Simulation summary

MACE-MPA-0 (machine-learned potential) gives Nb2SSeTe2 [P3m1] (P3m1 order with 27% unlike pairs) (remark: doubtful: it includes the strain energy of another functional's geometry) an energy measured from that of the P3m1 ordering with an unlike-pair fraction of 8% of 8.436 meV atom⁻¹.